Simulation summary

* CsHf4K3Lu4O16 (P-1, No. 2): r²SCAN average volume per atom 18 A^3/atom